{"formula": "SrGa2Al2", "sg": "C2/m", "xc": "SevenNet-l3i5 (machine-learned potential)", "formation enthalpy [eV per atom]": -0.35}
{"formula": "InSbSeTe2", "sg": "R3m", "xc": "PET-OMat-S+D3(BJ) (machine-learned potential)", "formation enthalpy [eV per atom]": -0.27}